Simulation summary

When Br substituting for O ($\mathrm{Br_{O}}$) (3-fold site) in orthorhombic CuSrO$_{2}$ (1 in every 16 substituted) is calculated with WC, the DOS near E$_{F}$ (about ±0.4 eV) is 0.195 states/eV per atom.
We ran PBEsol+D3(BJ) on orthorhombic Bi$_{2}$Mg$_{2}$Ca (Fmmm, No. 69) and found that its DOS near E$_{F}$ (about ±0.4 eV) is 0.157 states/eV per atom.
When tetragonal Ag$_{2}$MgSiS$_{4}$ (I$\bar{4}$2m, No. 121) is calculated with PBEsol (remark: doubtful), the hole effective mass m$_{h}$* harmonically averaged over directions is 1.046 m0.
When the (11-20) surface of BeCdHgS3 (P3m1) (7.8 Å film) is calculated with r2SCAN, the ionisation energy is 6.1 eV.
We ran HSE03 on a (110)-oriented orthorhombic IrGe surface (Pnma, No. 62) (thickness t = 9.0 Å) and found that its DOS near E$_{F}$ (about ±0.2 eV) is 0.385 states/eV per atom.
We ran PBEsol on La4BBrCl4 (C2/m) (remark: without LO-TO splitting) and found that its top zone-centre optical mode is 375 1/cm.
We ran HSE06 on C substituting for N ($\mathrm{C_{N}}$) (site 2 of 2) in orthorhombic B$_{5}$N$_{3}$P$_{2}$ (Imm2, No. 44) (1 in every 21 substituted) (remark: doubtful: the cell isn't fully relaxed) and found that its substitution energy E$_{sub}$ is 1.3 eV.
When a (101) surface slab of Mo$_{4}$VSi$_{3}$ (thickness: approx. 11 Å, indexing: ordered cell) is calculated with HSE06, the theoretical energy band gap is 0.0 eV.
We ran HSE06 on a (100)-oriented tetragonal Zn$_{2}$Ag$_{2}$Ba surface (I4/mmm, No. 139) (thickness t = 4.7 Å) and found that its work function is 3.1 eV.
We ran r2SCAN+rVV10 on a (100)-oriented tetragonal CoYSi surface (P4/nmm, No. 129) (thickness t = 7.8 Å) and found that its DOS near E$_{F}$ (about ±0.2 eV) is 0.576 states/eV per atom.
We ran PBEsol on the (11-20) surface of Y4InSnC2 (P-6m2) (7.1 Å film) and found that its work function is 2.4 eV.
When Sb substituting for Te ($\mathrm{Sb_{Te}}$) (8-fold site) in tetragonal PbTl$_{4}$Te$_{3}$ (I4/mcm, No. 140) (1 in every 12 substituted) is calculated with r2SCAN+rVV10 (remark: doubtful: it includes the strain energy of another functional's geometry), the substitution energy E$_{sub}$ is 1.3 eV.
We ran r2SCAN on a (010)-oriented monoclinic ScYO$_{4}$ surface (Cm, No. 8) (thickness t = 5.3 Å) and found that its ionisation energy is 4.2 eV.
When monoclinic PtK$_{2}$Te$_{2}$ (C2/m, No. 12) is calculated with r2SCAN-L, the theoretical largest gap near E$_{F}$ is 0.911 eV and the theoretical electronic gap between occupied and empty levels is 0.911 eV.
We ran LDA on Ag substituting for Zn in MgHgZn2Se4 (I-42m) (1 in 8) (remark: doubtful: it includes the strain energy of another functional's geometry) and found that its substitution energy E$_{sub}$ is 1.9 eV.
When a (001)-oriented cubic Al$_{5}$S$_{8}$ surface (F$\bar{4}$3m, No. 216) (thickness t = 9.8 Å) is calculated with r2SCAN, the average nearest-neighbor distance is 2.304 Å, the slab thickness d between the centres of the outermost atoms is 7.782 Å and the shortest interatomic distance is 2.233 Å.
We ran r2SCAN on a (001)-oriented tetragonal VYGe surface (P4/nmm, No. 129) (thickness t = 7.6 Å) and found that its average nearest-neighbor distance is 2.689 Å, its slab thickness d between the centres of the outermost atoms is 5.148 Å and its shortest interatomic distance is 2.595 Å.
We ran vdW-DF3-opt1 on a (101)-oriented tetragonal Bi$_{2}$CoTi$_{4}$ surface (I4/mcm, No. 140) (thickness t = 10.9 Å) and found that its DOS near E$_{F}$ (about ±0.2 eV) is 1.122 states/eV per atom.
When rhombohedral Ga$_{3}$Co$_{3}$Ge (R$\bar{3}$m, No. 166) is calculated with PBEsol, the DOS near E$_{F}$ (about ±0.4 eV) is 0.607 states/eV per atom, the spin polarization near E$_{F}$ is -7.21 % and the maximum site-projected spin moment is 0.355 μ_B.
When NpFe4Al8 (I4/mmm) is calculated with HISS, the DOS near E$_{F}$ (about ±0.4 eV) is 0.327 states/eV per atom, the spin polarization near E$_{F}$ is -22.91 % and the maximum site-projected spin moment is 2.789 μ_B.
We ran vdW-DF2 on neutral Ta on the Ge site ($\mathrm{Ta_{Ge}}$) (site 1 of 2) in orthorhombic Ti$_{3}$TaSi$_{2}$Ge$_{2}$ (Pmm2, No. 25) (relative to the pure elements, supercell of 32 atoms) (remark: doubtful: it includes the strain energy of another functional's geometry) and found that its E$_{f}$ is 0.7 eV.
We ran r2SCAN on Sn substituting for Ni ($\mathrm{Sn_{Ni}}$) in L12 FeNi$_{3}$ (Pm$\bar{3}$m, No. 221) (1 in every 24 substituted) and found that its DOS near E$_{F}$ (about ±0.4 eV) is 0.686 states/eV per atom, its spin polarization near E$_{F}$ is -58.10 %, its M$_{tot}$ per cell is 40.87 μ_B and its maximum site-projected spin moment is 3.231 μ_B.
We ran PBEsol on tetragonal Cr$_{6}$N$_{2}$AsP (I$\bar{4}$2m, No. 121) (remark: doubtful) and found that its bulk modulus K is 232 GPa.
When In substituting for Pd ($\mathrm{In_{Pd}}$) (next to 3 Al and 8 Mg) in hexagonal ordered Mg$_{2}$PdGa$_{0.5}$Al$_{0.5}$ (P$\bar{6}$m2, No. 187) (1 in every 8 substituted) is calculated with vdW-DF3-opt2 (remark: doubtful: it includes the strain energy of another functional's geometry), the substitution energy E$_{sub}$ is 2.2 eV.